DFT-r2SCAN predicts that a boron dopant on a carbon site (B$_{\mathrm{C}}$) (site 1 of 3) in Zr$_6$C$_5$ (C2/m) (sublattice concentration 1/15) has a density of states within about 0.4 eV of the Fermi level of 0.255 states/eV per atom.

DFT-HSE06 gives an arsenic dopant on a germanium site (As$_{\mathrm{Ge}}$) in YCoRuGe$_2$ (I$\bar{4}$m2) (dopant: As, 25%) a density of states within about 0.4 eV of the Fermi level of 0.269 states/eV per atom.

vdW-DF-C09 predicts that Pd$_4$Cu (I4/mmm) has a density of states within about 0.4 eV of the Fermi level of 1.513 states/eV per atom.

DFT-HSE06 predicts that a neutral N vacancy (site 6 of 6) in Hf6ZrCN6 (R3m) (42-atom cell) has a density of states within about 0.4 eV of the Fermi level of 0.244 states/eV per atom.

BEEF-vdW gives neutral interstitial palladium (Pd$_{\mathrm{i}}$) in La$_5$Pd$_2$Ga (Fmmm) (32-atom supercell) a density of states within about 0.4 eV of the Fermi level of 1.122 states/eV per atom.

DFT-HSE06 gives a neutral copper vacancy defect (v$_{\mathrm{Cu}}$) in Pt$_2$CuIn (I4/mmm) (32-atom supercell) a density of states within about 0.4 eV of the Fermi level of 0.251 states/eV per atom.

DFT-HSE06 predicts that RhCu$_2$ (P$\bar{3}$m1) has a density of states within about 0.4 eV of the Fermi level of 0.471 states/eV per atom.

DFT-PBEsol predicts that Cu substituting for Sn in Ta3Sn (Pm-3n) (1 in 8) has a density of states within about 0.4 eV of the Fermi level of 1.066 states/eV per atom.

r²SCAN+rVV10 predicts that a strontium dopant on an yttrium site (Sr$_{\mathrm{Y}}$) in YFeC (P4$_2$/mmc) (sublattice concentration 1/8) has a density of states within about 0.4 eV of the Fermi level of 0.631 states/eV per atom, a spin polarisation near the Fermi level of -43.98 % and a largest spin moment on one atom of 2.025 μB.

DFT-PBEsol gives Sn$_{12}$Ge$_{29}$As (Cm) a density of states within about 0.4 eV of the Fermi level of 0.142 states/eV per atom.

DFT-PBEsol gives a tantalum dopant on a niobium site (Ta$_{\mathrm{Nb}}$) (site 1 of 2) in Ti$_3$Nb$_2$W$_2$N$_7$ (P3m1) (dopant: Ta, 25%) a density of states within about 0.4 eV of the Fermi level of 0.371 states/eV per atom.

r²SCAN+rVV10 predicts that a cobalt dopant on a titanium site (Co$_{\mathrm{Ti}}$) (6-fold site) in ε-TiO (sublattice concentration 1/18) has a density of states within about 0.4 eV of the Fermi level of 0.213 states/eV per atom, a spin polarisation near the Fermi level of -3.60 %, a net spin moment of the cell of 1.898 μB and a largest spin moment on one atom of 1.684 μB.